DFT results

Crystal	Space group	System	measured	Functional	Result
Th2AsON	P3m1	-	-	DFT (r2SCAN)	density 9.47 g/cm³; energy above competing phases -25 meV/atom; cohesive energy 7.02 eV/atom
BaGd2NiO5 (barium gadolinium nickel oxide)	Immm	-	-	r²SCAN+U	density 7.73 g/cm³; energy above competing phases -1 meV/atom
In7Te (indium telluride)	Fm-3m	-	-	DFT (r2SCAN)	density 6.91 g/cm³; energy above competing phases 96 meV/atom; states at Fermi level 0.38 per eV per atom
TlCuHfS3 (thallium copper hafnium sulfide)	Cmcm	-	-	r²SCAN+rVV10	density 7.18 g/cm³; energy above competing phases -74 meV/atom; cohesive energy 4.91 eV/atom
In-Ga-Sn compound In2GaSn	P4/mmm	-	-	r²SCAN+rVV10	density 7.18 g/cm³; energy above competing phases 103 meV/atom; cohesive energy 2.84 eV/atom; states at Fermi level 0.44 per eV per atom
NaHgF3	Pnma	-	-	rev-vdW-DF2	density 6.13 g/cm³; energy above competing phases 22 meV/atom
CuAuSiO3	Cc	no spin	-	DFT (r2SCAN)	density 6.97 g/cm³; cohesive energy 4.87 eV/atom
Ta4FeGe (tantalum iron germanide)	P4/nbm	non-spin-polarized	-	DFT (r2SCAN)	density 14.62 g/cm³; cohesive energy 6.95 eV/atom; states at Fermi level 0.877 per eV per atom
Nd2Rh2Pd4B (neodymium rhodium palladium boride)	P4/mmm	-	-	DFT (r2SCAN)	density 10.29 g/cm³; energy above competing phases 28 meV/atom; states at Fermi level 0.20 per eV per atom
ZnTi2N MAX phase	-	-	-	DFT (r2SCAN)	density 5.59 g/cm³; energy above competing phases 39 meV/atom; cohesive energy 5.05 eV/atom; states at Fermi level 0.47 per eV per atom
Ta6Mo5Pt	Immm	-	-	DFT (r2SCAN)	density 14.68 g/cm³; energy above competing phases -28 meV/atom; cohesive energy 7.11 eV/atom; states at Fermi level 0.45 per eV per atom
FeGa	Pm-3m	no spin	-	DFT (r2SCAN)	density 8.96 g/cm³; cohesive energy 3.52 eV/atom; states at Fermi level 1.587 per eV per atom
Sr2Cu5Al5	Cmmm	-	-	DFT (r2SCAN)	density 4.97 g/cm³; energy above competing phases 54 meV/atom; cohesive energy 3.69 eV/atom; states at Fermi level 0.41 per eV per atom
Ba2NdAlO5	P21	-	-	DFT (r2SCAN)	density 5.78 g/cm³; energy above competing phases 14 meV/atom
Ba-Pd-Zn compound Ba2PdZn	Amm2	-	-	r²SCAN+rVV10	density 5.65 g/cm³; cohesive energy 3.04 eV/atom; states at Fermi level 0.66 per eV per atom
Ta-Be compound TaBe3	R-3m	-	density = 8.345 g/cm³ (X-ray density)	DFT (r2SCAN)	density 8.32 g/cm³; energy above competing phases -47 meV/atom; cohesive energy 5.10 eV/atom; states at Fermi level 0.25 per eV per atom